- bare Cu(111), ordered monolayer of the sulfonic acid C6H6O3S (R-SO3H → RSO3* + ½ H2, R = phenyl), 4.55 molecules per nm², 2 per cell: rev-vdW-DF2 (remark: this kind of calculation missed its lab check) monolayer height, measured from the uncoated surface's highest atom to the molecules' highest atom with H omitted 7.1 Å
- adsorbate-free Ru(0001) surface, ordered monolayer of the thiol C12H26S (R-SH → RS* + ½ H2, R = dodecyl), 5.29 molecules per nm², 1 per cell: rev-vdW-DF2 (remark: this kind of calculation missed its lab check) monolayer height, measured from the uncoated surface's highest atom to the molecules' highest atom with H omitted 17.4 Å
- H–Si(111) (one H on each surface Si), ordered monolayer of the alkene C14H28 (Si-H* + R-CH=CH2 → Si-CH2CH2R*, R = dodecyl), 5.21 molecules per nm², 2 per cell: rev-vdW-DF2 (remark: this kind of calculation missed its lab check) monolayer height, measured from the uncoated surface's highest atom to the molecules' highest atom with H omitted 14.8 Å
- H–Ge(100)-2×1 (two H per dimer, one on each Ge), ordered monolayer of the alkene C12H7F17 (Ge-H* + R-CH=CH2 → Ge-CH2CH2R*, R = 1H,1H,2H,2H-perfluorodecyl), 3.13 molecules per nm², 2 per cell: rev-vdW-DF2 (remark: this kind of calculation missed its lab check) monolayer height, measured from the uncoated surface's highest atom to the molecules' highest atom with H omitted 13.2 Å